Computed values

chalcopyrite CdGeAs₂ (space group I-42d), B_Ge defect, 1 in 8 by DFT-PBE (remark: doubtful: it includes the strain energy of another functional's geometry) → ΔE_sub 1.32 eV
TaMoSe₄ (space group P-6m2), Bi_Mo defect, 1 in 4 by PET-OMat-S (machine-learned potential) (remark: doubtful: it includes the strain energy of another functional's geometry) → ΔE_sub 4.06 eV
WTaO₄ (space group P-42₁m), Cl_O defect (next to 2 Ta and 1 W), 1 in 16 by DFT-PBE → ΔE_sub 3.45 eV
BaSrSi₄ (space group P2/m), La_Ba defect, 1 in 4 by DFT-PBEsol → ΔE_sub -0.57 eV